Simulation summary

Q: What does r2SCAN+rVV10 give for C14H12N4O4 in Pc?
A: The per-atom electron population of the occupied C(2p) states is 2.7, the centre of gravity of the occupied C 2p states with respect to the top of the valence band is -4.66 eV, the per-atom electron population of the occupied H(1s) states is 0.6, the centre of gravity of the occupied H 1s states with respect to the top of the valence band is -6.02 eV, the per-atom electron population of the occupied O(2p) states is 4.5 and the centre of gravity of the occupied O 2p states with respect to the top of the valence band is -3.27 eV.